Calculated properties

compound, symmetry, method, average volume per atom [Å³/atom]
NaHI2O6, #15, r2SCAN meta-GGA, 16.3
Ti4Mo2In3C3, #15, r2SCAN meta-GGA, 14.7
Y2Au2Sn3, #63, r2SCAN meta-GGA, 23.7
AgRhIO6, P-31c, r2SCAN meta-GGA, 12.6
Np3As4, I-43d, r2SCAN meta-GGA, 23.3
Ca5Mg2Ni2, #64, r2SCAN meta-GGA, 28.2
Rb2CdPuO6, #225, r2SCAN meta-GGA, 15.4
Ba4Ru3O10, I4/mmm, r2SCAN meta-GGA, 13.9